DFT-PBEsol run on carbon, two-dimensional (2D) nanosheet, in-plane ε_xx = ε_yy = +0.8% finished: ΔE vs. the undeformed cell = 4.334 meV per atom, mean in-plane 2D stress (positive = tensile) = 3.252 N/m